Simulation summary

Au$_4$AgCu$_2$Sn$_5$ in P3m1 by LDA => N(E) within ~0.4 eV of E$_F$ 0.388 states/eV per atom